Compound  System  Method  Remark  Energy of the final state relative to the neutral passivated site alone and a hole at the valence edge of amorphous Si3N4 [eV]
N dangling bond (back-bonded to two Si) near the SiO2/Si3N4 interface  4.9 Å into the amorphous Si3N4 from interface 1, total charge +1, reaction: N-H → bare N + H on a nearby anion  r2SCAN  one path at one site in one model; the products have a lower arrangement; not checked against measurements  1.84